DFT results

formula & system & theory & total spin moment for q = +1 [μB] & total spin moment for q = 0 [μB] & total spin moment for q = -2 [μB] \\
\hline
rock salt magnesium oxide & (Ga_{Mg} + Li_{Mg}) complex & HSE & 1 & 0 & 0 \\